Simulation summary

amorphous indium-zinc oxide (1:3 In:Zn), Zn atom (neighbours O at 1.96, 2.07 and 2.09 Å; H at 1.67 Å; nearest metal Zn at 2.84 Å; 1.67 Å from the defect) at an O vacancy holding one H (charge -1; as H on metal; the missing O was bonded to 3 In and 1 Zn; nearest metals In at 1.6 Å, In at 2.0 Å, Zn at 2.3 Å, In at 2.7 Å and In at 3.6 Å) by LAK ΔSCF on r2SCAN geometries (remark: not checked against measurements; a learned potential made the glass; it may ionize in a larger cell; metals trap two of the electrons, and in HSE06 such forms are almost never as stable as charge +1; without the cell's charged background, about 0.2 eV higher per unit of positive charge) => XPS chemical shift ΔE$_{b}$ of the Zn 2p level relative to its mean in the defect-free film -0.06 eV
Ru(10$\bar{1}$0) with 4.4×10¹⁴ F/cm² on its terrace, etch step *RuO3 + *F → RuO3F(g) (the Ru is an adatom, and takes F from the terrace), 0.92 nm² cell by RPBE//r2SCAN+rVV10 (remark: not checked against measurements; its electronic state is in doubt; r2SCAN+rVV10's magnetism here may be an artefact) => surface reaction energy before product desorption -0.26 eV
unsupported 6-cation-layer slab model of the rutile (P42/mnm) TiO$_{2}$ (110) surface, 2×1 cell, bare, doped with 1 Mg for Ti and 1 O vacancy per 38 Å² cell, dopants in the middle layers by r2SCAN+rVV10 (remark: not checked against measurements) => solution energy (taking up rock-salt MgO and giving off rutile TiO2) 1.622 eV per Mg, size of the change in the vacuum-level discontinuity caused by doping 0.34 eV
amorphous Ga-Zn oxide (Ga:Zn = 2:1), Ga atom (bonded to 4 O; 3.52 Å from the defect) at an O vacancy holding one H (charge +1; as H on metal; the missing O was bonded to 2 Ga and 2 Zn; nearest metals Ga at 2.2 Å, Zn at 2.4 Å, Ga at 2.4 Å, Zn at 2.6 Å and Ga at 3.5 Å) by LAK on r2SCAN geometries (remark: such values missed their lab check; a learned potential made the glass; the sign means little, as η is near 1) => ⁷¹Ga NMR quadrupolar coupling parameter C_Q -9.8 MHz